Computed values

When InGaSbBi (No. 160) (m/n superlattice, m = 2, n = 2) is calculated with PET-MAD-S 1.6 (machine-learned potential), the volume is 33.6 Å³/atom.

When MnFeCo (No. 107) is calculated with PET-OMat-S (machine-learned potential), the formation energy is 0.03 eV/atom.